| compound | symmetry | method | calculated smallest direct band-gap energy E_g,dir [eV] |
|---|---|---|---|
| LiCoBO3 | P-1 | r2SCAN+U | 3.84 |